PBEsol+DMFT gives a mercury atom occupying a gallium lattice site in L12 Fe3Ga (1 in every 8 substituted) a largest lasting magnetic moment of any d shell in the paramagnetic regime of 1.836 Bohr magnetons and a largest instantaneous d-shell magnetic moment of 2.355 Bohr magnetons.
PBEsol+DMFT gives a (10-10)-oriented surface of hexagonal Sc2Fe3Al (#194) (d_slab = 8.6 Å) a largest lasting magnetic moment of any d shell in the paramagnetic regime of 2.022 Bohr magnetons and a largest instantaneous d-shell magnetic moment of 2.392 Bohr magnetons.
PBEsol+DMFT gives a molybdenum atom occupying a niobium lattice site in Heusler NbCo2Al (1 in every 8 substituted) a largest lasting magnetic moment of any d shell in the paramagnetic regime of 0.645 Bohr magnetons and a largest instantaneous d-shell magnetic moment of 1.765 Bohr magnetons.
PBEsol+DMFT predicts that a gallium atom occupying an iron lattice site in cubic perovskite SrFeO3 (1 in every 7 substituted) has a largest lasting magnetic moment of any d shell in the paramagnetic regime of 3.587 Bohr magnetons and a largest instantaneous d-shell magnetic moment of 3.767 Bohr magnetons.